Simulation summary

Task: estimate the v2-sregTM result for Ti2Cu3Ga (space group P2/m).
Answer: DOS within ~0.4 eV of E_F 0.853 states/eV per atom, spin polarization ratio near the Fermi energy 8.78 % and maximum local spin moment 0.700 μB

Task: estimate the BEEF-vdW result for the (010) surface of Al2 Cu1 (space group P21/m, No. 11) (5.6 Å slab) (remark: doubtful: it includes the strain energy of another functional's geometry).
Answer: E_surf 1.12 J m-2

Q: What does DFT-PBEsol give for neutral V_Y (7-fold site) in Cu1 Se1 Y2 (space group P21/m, No. 11) (cell size N_atoms = 32)?
A: The DOS within ~0.4 eV of E_F is 0.649 states/eV per atom.

Task: estimate the PET-OMat-S (machine-learned potential) result for neutral Xe_i in Al1 Ga3 Y4 (space group Pmm2, No. 25) (pure-element reservoirs, 32-atom supercell).
Answer: energy of formation 4.57 eV

Q: What does DFT-PBEsol give for neutral V_B in B4 Mn1 Ta1 (space group P6/mmm, No. 191) (cell size N_atoms = 48) (remark: doubtful)?
A: The cell spin magnetic moment is 0.164 μB.

Task: estimate the DFT-PBEsol result for Co_Ru in La4 Ru1 Zn2 (space group C2/m, No. 12) (1 out of 4).
Answer: substitution energy 0.56 eV

Task: estimate the LAK result for a neutral Ta-on-Nb antisite in TaNbC2 (space group R-3m) (32-atom cell).
Answer: DOS within ~0.4 eV of E_F 0.319 states/eV per atom

Task: estimate the BLYP result for In5As2P2Sb (space group P1) (remark: doubtful: it includes the strain energy of another functional's geometry).
Answer: enthalpy of mixing ΔH_mix from the I-4 end members In5As4Sb and In5P4Sb 2.373 meV per atom

Q: What does DFT-PBEsol give for neutral V_Pt (12-fold site) in P1 Pt3 Y1 (space group I4mm, No. 107) (cell size N_atoms = 25)?
A: The DOS within ~0.4 eV of E_F is 0.465 states/eV per atom.

Q: What does DFT (r2SCAN) give for Ru_Bi in Bi2 O2 Se1 (space group I4/mmm, No. 139) (3.85% Ru-doped)?
A: The cell spin magnetic moment is 5 μB and the maximum local spin moment is 3.324 μB.

Task: estimate the BEEF-vdW result for Cd_Cr in Cr3 Cu2 S8 Ta1 (space group R-3m, No. 166) (1 out of 6) (remark: not the ground state; doubtful: it includes the strain energy of another functional's geometry).
Answer: substitution energy 1.71 eV

Q: What does DFT-PBEsol give for Lu substituting for Gd in GdNi2 (space group Fd-3m) (1 in 8)?
A: The substitution energy is -0.20 eV.